Simulation summary

When the (110) surface plane of Ge2 N2 O1 (Cmc2₁, No. 36) (slab thickness = 19.7 Å) is calculated with DFT-r2SCAN, the E_surf is 1.51 J/m2.
We ran PET-OMAD-S (machine-learned potential) on the (001) surface plane of rock-salt TiN (Fm3̄m, No. 225) (slab thickness = 10.6 Å) and found that its E_surf is 1.38 J/m2.